First-principles data

Compound & Space group & System & Functional & Remark & Result \\
\hline
Pt substituted at the Ta position in non-crystalline TaN & - & mean value over the sites sampled & RPBE on r²SCAN geometries & not checked against measurements; a learned potential made the glass; some hops don't start from their lowest state; only 2 sites gave a value; sites were chosen for an easy hop of the host's atom & binding energy of the solute–V_Ta pair at neighbouring sites (positive = bound) 0.16 eV \\
product complex for the gas-phase protonolysis reaction AlF$_3$ + HBr → AlBrF$_2$ + HF & - & total electron spin 0 & r²SCAN-D4//ωB97X-D3(BJ) & not checked against measurements & 298 K enthalpy referenced to the isolated reactants -39.6 kJ/mol \\
3C-CSi & - & nitrogen at an interstitial site (N$_{i}$), spin state with total moment 0 μB for defect charge +1 and 1 μB for defect charge 0 & DD-r²SCAN & the spin is unsure; a lower electronic state was found & mass-weighted structural difference ΔQ = (Σ m$_i$ ΔR_i²)^½ between charge states +1 and 0 0.72 amu^½ Å; largest atom displacement on changing charge state, +1/0 0.07 Å \\
Al$_7$N$_8$Sc & Cm & platinum dopant on an aluminum site (PtAl), atomically ordered alloy, substitution at the 2a Wyckoff site, 4 neighbouring N atoms, average site–N distance 1.91 Å & G0W0 from r²SCAN + r²SCAN relaxation energies & spin-orbit coupling matters here, and is left out; less sure for a partly filled d or f shell; the host's gap may be too narrow; not converged with the cell's size; not checked against measurements & (+2/+1) thermodynamic transition level above the valence band edge 1.09 eV; (+1/0) thermodynamic transition level above the valence band edge 2.05 eV \\
HfO$_4$Si & I4$_1$/amd & pair made of an aluminum dopant on a silicon site and a boron dopant on a silicon site (AlSi–BSi), lowest-energy structure taken separately for each charge & HSE06 hybrid DFT & not checked against measurements & (0/-1) thermodynamic transition level above the valence band edge 1.34 eV; shift per unit pressure of the (0/-1) defect level measured from the valence band edge, E$_T$ − E$_V$ -26 meV/GPa; shift per unit pressure of the (0/-1) trap depth measured from the conduction band edge, E$_C$ − E$_T$ 51 meV/GPa \\
rutile O$_2$Sn & P4$_2$/mnm & pair made of an aluminum dopant on a tin site and a tantalum dopant on a tin site (AlSn–TaSn), charge +1, spin 1/2, about Cs symmetry, nucleus: O with 1 Al at 2.03 Å and 2 Sn at 2.21 to 2.25 Å, with the most spin & HSE06 hybrid DFT & - & ¹⁷O isotropic hyperfine coupling constant -53.6 MHz; A$_{dip}$(¹⁷O) (A∥ = A$_{iso}$ + 2A_dip) -129 MHz; ¹⁷O quadrupole coupling constant -13.0 MHz; η$_Q$ 0.10; site spin magnetisation (Voronoi-cell integration) 0.874 electrons; spin-up minus spin-down s occupation in the atom's PAW sphere 0.013 electrons \\
RhF$_6$* → RhF$_5$* + F* on Rh-precovered Al/Rh-terminated RhAl(110) (15.8 Rh/nm²) & - & supercell area of 1.01 nm² & harmonic transition-state theory on RPBE//rev-vdW-DF2 & the surface itself rearranges; the program warned about an electronic state; may be too fast, as any rise to the separated fragments isn't counted & log10 of the rate constant of the forward reaction in s⁻¹ at 200 °C 5.6; log10 of the rate constant of the forward reaction in s⁻¹ at 300 °C 6.8; log10 of the rate constant of the forward reaction in s⁻¹ at 400 °C 7.7 \\
gas-phase dissociation SnF(hmds) → Sn(hmds) + F & - & hmds: bis(trimethylsilyl)amido & r²SCAN-D4//ωB97X-D3(BJ) & not checked against measurements & dissociation energy at 0 K 5.28 eV \\